Task: estimate the r²SCAN+rVV10 result for one Kr atom in OSG (SiCOH) with a Si-CH2-Si to Si-O-Si ratio of 1:3 (Si32C16O48H32 cell) (most favorable site in one cell, center to nearest glass atom 2.96 Å before insertion, shortest contact after insertion 3.00 Å for Kr–H, no thermal motion) (remark: the glass is a bond-switching model).
Answer: net Bader charge of the krypton atom 0.00 e, greatest distance moved by any atom of the glass 0.06 Å and energy cost of deforming the glass 0.00 eV

Q: What does r²SCAN+rVV10 give for one Kr atom in amorphous SiOCN with 11 at.% H (Si40O40N18C10H14 model) (most favorable site in one cell, center to nearest glass atom 2.85 Å before insertion, shortest contact after insertion 2.85 Å for Kr–H, no thermal motion) (remark: the glass is a bond-switching model)?
A: The net Bader charge of the krypton atom is 0.01 e, the greatest distance moved by any atom of the glass is 0.05 Å and the energy cost of deforming the glass is 0.01 eV.

Task: estimate the r²SCAN+rVV10 result for one Kr atom in non-crystalline HfO2 (saddle point at a single cell's diffusion bottleneck, in an Hf4O4 ring, centered 1.99 Å from the closest atom of the guest-free glass, closest contact d(Kr–O) = 2.47 Å) (remark: a learned potential made the glass; bonds of the glass change; a lower path may be missing).
Answer: net Bader charge of the krypton atom 0.06 e, greatest distance moved by any atom of the glass 0.49 Å and energy cost of deforming the glass 1.97 eV

Q: What does r²SCAN+rVV10 give for one Kr atom in non-crystalline HfSiO4 (most favorable site in one cell, center to nearest glass atom 2.77 Å before insertion, shortest contact after insertion 2.85 Å for Kr–O, no thermal motion) (remark: a learned potential made the glass)?
A: The net Bader charge of the krypton atom is 0.02 e, the greatest distance moved by any atom of the glass is 0.17 Å and the energy cost of deforming the glass is 0.12 eV.

Q: What does r²SCAN+rVV10 give for one Kr atom in amorphous SiBCN with 8 at.% H (Si28B24N54C8H10 model) (at one cell's bottleneck, in a ring of 5 Si, 2 B, 2 C and 5 N atoms, centred 1.85 Å from the nearest atom of the undisturbed glass, closest contact Kr to B 2.52 Å, at the transition state) (remark: the glass is a bond-switching model)?
A: The net Bader charge of the krypton atom is 0.00 e, the greatest distance moved by any atom of the glass is 1.69 Å and the energy cost of deforming the glass is 0.61 eV.

Task: estimate the r²SCAN+rVV10 result for one Kr atom in amorphous fluorinated silicon oxide (SiOF) with 7 at.% fluorine (simulation cell Si36F8O68) (most favorable site in one cell, center to nearest glass atom 3.3 Å before insertion, shortest contact after insertion 3.32 Å for Kr–F, no thermal motion) (remark: the glass is a bond-switching model).
Answer: net Bader charge of the krypton atom 0.02 e, greatest distance moved by any atom of the glass 0.03 Å and energy cost of deforming the glass 0.00 eV

Q: What does r²SCAN+rVV10 give for one Kr atom in organosilica glass (SiCOH) with Si:CH3 = 3:1 (model composition Si30C10O55H30) (most favorable site in one cell, center to nearest glass atom 3.22 Å before insertion, shortest contact after insertion 3.28 Å for Kr–H, no thermal motion) (remark: the glass is a bond-switching model)?
A: The net Bader charge of the krypton atom is 0.01 e, the greatest distance moved by any atom of the glass is 0.07 Å and the energy cost of deforming the glass is 0.00 eV.

Q: What does r²SCAN+rVV10 give for one Kr atom in organosilicate glass (SiCOH) with two methyl groups to three Si (modelled as Si27C18O45H54) (at one cell's lowest site, centred 2.87 Å from the nearest atom of the undisturbed glass, closest contact Kr to H 2.97 Å, at rest) (remark: the glass is a bond-switching model)?
A: The net Bader charge of the krypton atom is 0.00 e, the greatest distance moved by any atom of the glass is 1.85 Å and the energy cost of deforming the glass is 0.02 eV.

Q: What does r²SCAN+rVV10 give for one Kr atom in borophosphosilicate glass with three B and two P to 14 Si (modelled as Si28B6P4O75) (at one cell's bottleneck, in a ring of 5 Si, 2 P and 7 O atoms, centred 0.89 Å from the nearest atom of the undisturbed glass, closest contact Kr to O 2.79 Å, at the transition state) (remark: the glass is a bond-switching model; bonds of the glass change; counted from a lower form of the glass)?
A: The net Bader charge of the krypton atom is 0.02 e, the greatest distance moved by any atom of the glass is 2.36 Å and the energy cost of deforming the glass is 0.45 eV.

Q: What does r²SCAN+rVV10 give for one Kr atom in hydrogenated amorphous silicon nitride (a-SiN:H, 20 at.% H, Si44N62H26 supercell) (most favorable site in one cell, center to nearest glass atom 0.73 Å before insertion, shortest contact after insertion 2.29 Å for Kr–H, no thermal motion) (remark: the glass is a bond-switching model)?
A: The net Bader charge of the krypton atom is 0.00 e, the greatest distance moved by any atom of the glass is 3.91 Å, the energy cost of deforming the glass is 0.29 eV and the locked-in strain energy following removal of the guest species is 0.13 eV.

Task: estimate the r²SCAN+rVV10 result for one Kr atom in non-crystalline SiC hydrogenated to 42 at.% H (cell formula Si40C44H60) (most favorable site in one cell, center to nearest glass atom 2.44 Å before insertion, shortest contact after insertion 2.59 Å for Kr–H, no thermal motion) (remark: the glass is a bond-switching model).
Answer: net Bader charge of the krypton atom 0.00 e, greatest distance moved by any atom of the glass 0.16 Å and energy cost of deforming the glass 0.04 eV

Task: estimate the r²SCAN+rVV10 result for one Kr atom in SiO2 (amorphous, ordinary density, from bond switching) (most favorable site in one cell, center to nearest glass atom 2.85 Å before insertion, shortest contact after insertion 3.00 Å for Kr–O, no thermal motion) (remark: the glass is a bond-switching model).
Answer: net Bader charge of the krypton atom 0.02 e, greatest distance moved by any atom of the glass 0.17 Å and energy cost of deforming the glass 0.04 eV

Q: What does r²SCAN+rVV10 give for one Kr atom in non-crystalline Al2O3 (most favorable site in one cell, center to nearest glass atom 0.66 Å before insertion, shortest contact after insertion 2.94 Å for Kr–O, no thermal motion) (remark: a learned potential made the glass; bonds of the glass change)?
A: The net Bader charge of the krypton atom is 0.00 e, the greatest distance moved by any atom of the glass is 2.42 Å, the energy cost of deforming the glass is 2.23 eV and the locked-in strain energy following removal of the guest species is 2.09 eV.

Task: estimate the r²SCAN+rVV10 result for one Kr atom in non-crystalline Si2N2O (most favorable site in one cell, center to nearest glass atom 2.4 Å before insertion, shortest contact after insertion 2.65 Å for Kr–O, no thermal motion) (remark: a learned potential made the glass).
Answer: net Bader charge of the krypton atom 0.02 e, greatest distance moved by any atom of the glass 0.28 Å and energy cost of deforming the glass 0.46 eV

Q: What does r²SCAN+rVV10 give for one Kr atom in SiO2 (amorphous, Si:OH = 6:1, model formula Si36O75H6) (saddle point at a single cell's diffusion bottleneck, in an Si7O7 ring, centered 2.16 Å from the closest atom of the guest-free glass, closest contact d(Kr–O) = 2.75 Å) (remark: the glass is a bond-switching model)?
A: The net Bader charge of the krypton atom is 0.02 e, the greatest distance moved by any atom of the glass is 0.75 Å and the energy cost of deforming the glass is 0.67 eV.